An O atom (bonded to 1 In and 3 Zn; 3.24 Å from the defect) at an O vacancy (charge 0; the missing O was bonded to 2 Ga and 1 Zn; nearest metals Zn at 1.6 Å, Ga at 1.8 Å, Ga at 1.8 Å, Zn at 3.2 Å and In at 3.4 Å) in a-InGaZnO4 obtained at a quenching rate of 270 K ps⁻¹ was studied in HSE06 on r²SCAN geometries (remark: such values missed their lab check; a learned potential made the glass), where its ¹⁷O NMR quadrupolar coupling parameter C_Q equals 1.48 MHz.